Crystal  Case  Functional  Remark  Result
gaseous boron trichloride (BCl3)  Cl atom (bonded to B; one of 3 alike), one molecule in free space  CCSD(T) with a fixed core hole on r2SCAN+rVV10 geometries  -  Cl 2p3/2 BE shift (reference: Cl attached to H in HCl vapor) -0.43 eV
OH-terminated amorphous HfO2 (6.7 OH nm⁻²)  Cl atom (bonded to Si, and to Hf of the surface) of intact adsorbed Si2Cl6, at a coverage of 0.84/nm²  PBEsol ΔSCF on r2SCAN+rVV10 geometries  not checked against measurements; one small patch, and a learned potential made the glass; at best metastable, as a reacted form is lower  Cl 2p3/2 BE shift (reference: Cl attached to Si in Si2Cl6 vapor) -3.55 eV
ZrO2(-111) (monoclinic, clean surface)  Cl atom (in Cl3Ti; bonded to Ti, and to Zr of the surface) of the adsorbed product of the step TiCl3* → TiCl2* + Cl* (earlier: TiCl4 dissociates at its bond to Cl), at a coverage of 0.75/nm²  r2SCAN ΔSCF on r2SCAN+rVV10 geometries  not checked against measurements; the product may have lower forms  Cl 2p3/2 BE shift (reference: Cl attached to Ti in TiCl4 vapor) -1.68 eV; initial-state contribution to the Cl 2p3/2 core-level shift relative to Cl bonded to Ti in gas-phase TiCl4 -0.51 eV; Cl 2p3/2 BE shift due to final-state effects, referenced to Cl bound to Ti in TiCl4 vapor -1.17 eV
OH/H-terminated Ge(100)-(2×1) (one of each per dimer, all OH on the same side of the dimer row)  Cl atom (in ClH2Si; bonded to Si; accepting an H bond from O) of the adsorbed product of the step O-H* + SiH2Cl2 → O-SiH2Cl* + HCl, at a coverage of 0.78/nm²  r2SCAN ΔSCF on r2SCAN+rVV10 geometries  not checked against measurements; the product may have lower forms  Cl 2p3/2 BE shift (reference: Cl attached to Si in SiH2Cl2 vapor) -1.87 eV; initial-state contribution to the Cl 2p3/2 core-level shift relative to Cl bonded to Si in gas-phase SiH2Cl2 -0.11 eV; Cl 2p3/2 BE shift due to final-state effects, referenced to Cl bound to Si in SiH2Cl2 vapor -1.76 eV